DFT results

Ag6GeMoS8 (Pm) by PET-OMat-S (machine-learned potential) -> bulk modulus B 47 GPa
Ru$_{4}$Pt$_{2}$NiAl$_{7}$ (P4mm, tetragonal), -1.6% [110] uniaxial strain by DFT (PBEsol) -> density of states within about 0.4 eV of the Fermi energy 0.449 states/eV per atom, energy relative to the unstrained structure 3.233 meV atom⁻¹, uniaxial stress (+ tensile, − compressive) -4.897 GPa
rock-salt CaO (Fm-3m) by DFT (r2SCAN) -> D$_{calc}$ 3.349 g/cm^3, average distance from each atom to its closest neighbor 2.405 angstrom, lattice constant a 4.809 angstrom, average Ca-site bond length (6 nearest neighbors) 2.405 angstrom [experiment: density = 3.34 g/cm³ (cubic, 298 K), a = 4.81 Å (face-centred cubic)]
MnFeNi$_{2}$ (C2/m, monoclinic), +1% [100] uniaxial strain by MEAM (force field) (remark: not the ground state) -> energy relative to the unstrained structure 0.756 meV atom⁻¹, uniaxial stress (+ tensile, − compressive) 2.095 GPa
CuFeV$_{2}$O$_{7}$ (C2, monoclinic) by SevenNet-l3i5 (machine-learned potential) -> frequency of the lowest Γ-point optical mode (negative values denote imaginary frequencies) -36.76 cm-1
Co$_{2}$Ag$_{2}$Al$_{3}$ (Cm, monoclinic), +2% [001] uniaxial strain by DFT (PBE) -> density of states within about 0.2 eV of the Fermi energy 0.492 states/eV per atom, energy relative to the unstrained structure 1.852 meV atom⁻¹, uniaxial stress (+ tensile, − compressive) 2.020 GPa
BaMgC$_{2}$O$_{6}$ (R-3m, rhombohedral), input structure in space group R-3m by GW (G0W0@PBE) -> theoretical lowest direct bandgap 7.093 eV
SrMoO$_{2}$S (P4/mmm, tetragonal) by DFT (PBE) -> theoretical E$_{g}$ 0.00 eV
ordered MgS$_{0.5}$Se$_{0.5}$ (R3m, rhombohedral) by PET-OMat-S (machine-learned potential) -> V/N 25.0 A^3/atom
Zn$_{5}$Sn (R32, rhombohedral) by DFT (PBE) -> V/N 18.7 A^3/atom
PbSb (Fm-3m, cubic), in the unit cell of PbBi by DFT (PBE) -> bulk modulus B 29 GPa
GaAl (R-3m), +1.5% biaxial strain in the (10-10) plane by MACE-MPA-0 (machine-learned potential) -> V/N 17.5 A^3/atom